Simulation summary

Experimentally, unstrained SnF2 (monoclinic, C2/c) has a density of 4.87 g/cm³ (293 K). With PBE, we obtain for SnF2 (P41212, No. 92) (-0.8% uniaxial strain along [100]) a unit-cell parameter c of 8.590 angstrom, a density of 4.349 g cm⁻³, an average nearest-neighbor distance of 2.120 angstrom, a distance from tin to the closest atom in its first coordination shell of 2.120 angstrom, a longest Sn–neighbour distance in the first coordination sphere of 2.368 angstrom and a mean ε_trans of 0.284 %. With MACE-MPA-0 (machine-learned potential), we obtain for MgCdSn2O6 (R3) a G_Hill of 56.48 GPa, an aggregate Young's modulus Y (VRH) of 148.6 GPa, a C11 of 258.4 GPa, a C12 of 120.7 GPa, a C13 of 75.40 GPa and a C33 of 181.8 GPa.